Computed values

| Compound | Space group | Method | Result | experiment |
|---|---|---|---|---|
| monoclinic Cs₃NdPm₂Te₆ | C2/m | r2SCAN+rVV10 | effective mass of holes in the b direction 0.39 m_0; a-axis hole mass m_h,a 0.39 m_0; out-of-plane hole effective mass (⊥ ab) 2.5 m_0 | - |
| monoclinic LaAgSnTe₃ | P2₁/m | r2SCAN+rVV10 | effective mass of holes in the b direction 0.20 m_0; hole effective mass m_h* at 10° from [100] 0.34 m_0; hole effective mass at 10° from the c* axis 1.7 m_0 | - |
| monoclinic Sr₃In₂As₄ | C2/c | r2SCAN+rVV10 | hole effective mass at 20° from the c* axis 0.16 m_0; m_h* at 6° from [10−1] 0.60 m_0; effective mass of holes in the b direction 0.67 m_0 | - |
| Cs2TlIn3F12 | R-3m | DFT-r2SCAN | hole eff. mass (ab plane) 8.8 m_0 | - |
| tetragonal GaZrMoO₆ | P4₂nm | r2SCAN+U | hole eff. mass (ab plane) 6.7 m_0; hole effective mass along the c axis 6.7 m_0 | - |
| orthorhombic ZnSb | Pbca | r2SCAN+rVV10 | effective mass of holes in the b direction 0.12 m_0; a-axis hole mass m_h,a 0.40 m_0; hole effective mass along the c axis 0.62 m_0 | hole mass 0.53 m_e (orthorhombic) |
| BaMnP2O7 | P-1 | r2SCAN+U | hole effective mass at 43 degrees from the direction perpendicular to the bc plane 24 m_0 | - |
| hexagonal K₃EuSi₂O₇ | P6₃/mmc | DFT-r2SCAN | hole eff. mass (ab plane) 13 m_0; hole effective mass along the c axis 12 m_0 | - |
| orthorhombic Al₅Sb₃Se₃ | Pmm2 | r2SCAN+rVV10 | a-axis hole mass m_h,a 0.12 m_0; hole effective mass along the c axis 0.61 m_0 | - |
| monoclinic C₃H₈CaNO₇P | P2₁ | r2SCAN+rVV10 | hole effective mass at 9° from the c* axis 4.1 m_0; hole effective mass m_h* at 9° from [100] 16 m_0 | - |
| triclinic NaTc₂Br₈ | P-1 | r2SCAN+rVV10 | hole effective mass m_h* at 10° from [100] 7.0 m_0; m_h* at 8° from [11−1] 37 m_0 | - |
| tetragonal Na₅LaW₄O₁₆ | I4₁/a | DFT-r2SCAN | hole eff. mass (ab plane) 15 m_0; hole effective mass along the c axis 10 m_0 | - |
| monoclinic CuSbBO₅ | C2/c | DFT-r2SCAN | effective hole mass m_h along the reciprocal axis a* 8.5 m_0; effective mass of holes in the b direction 8.6 m_0; hole effective mass along the c axis 10 m_0 | - |
| orthorhombic KCdCl₃ | Pnma | r2SCAN+rVV10 | a-axis hole mass m_h,a 2.0 m_0; effective mass of holes in the b direction 2.2 m_0; hole effective mass along the c axis 11 m_0 | - |
| orthorhombic La₄Ga₆O₁₅ | Ima2 | DFT-r2SCAN | a-axis hole mass m_h,a 7.4 m_0; effective mass of holes in the b direction 16 m_0; hole effective mass along the c axis 26 m_0 | - |
| monoclinic RbLaPtO₃ | C2/m | DFT-r2SCAN | effective mass of holes in the b direction 0.89 m_0; hole effective mass along the c axis 24 m_0 | - |
| tetragonal CsBr₂F | P4/mmm | r2SCAN+rVV10 | hole eff. mass (ab plane) 2.0 m_0; hole effective mass along the c axis 1.9 m_0 | - |
| CsLiFeCl4 | P-1 | r2SCAN+U+rVV10 | hole effective mass m_h* at 3° from [100] 38 m_0 | - |
| monoclinic Ca₅MnO₆ | C2/m | r2SCAN+U | effective mass of holes in the b direction 3.9 m_0 | - |
| monoclinic Sr₂AgBr₅ | C2/c | r2SCAN+rVV10 | hole effective mass along the c axis 0.61 m_0; effective mass of holes in the b direction 0.77 m_0; effective hole mass m_h along the reciprocal axis a* 25 m_0 | - |
| C9H19BN4O5 | Cc | r2SCAN+rVV10 | effective hole mass m_h along the reciprocal axis a* 8.3 m_0; hole effective mass along the c axis 19 m_0 | - |
| trigonal LiBaYCl₆ | P-31c | r2SCAN+rVV10 | hole eff. mass (ab plane) 13 m_0; hole effective mass along the c axis 4.8 m_0 | - |
| orthorhombic BiBr₂F | Immm | r2SCAN+rVV10 | effective mass of holes in the b direction 1.1 m_0; a-axis hole mass m_h,a 2.3 m_0; hole effective mass along the c axis 6.2 m_0 | - |
| tetragonal RbLiCdTe₂ | I-4m2 | r2SCAN+rVV10 | hole eff. mass (ab plane) 2.2 m_0; hole effective mass along the c axis 0.32 m_0 | - |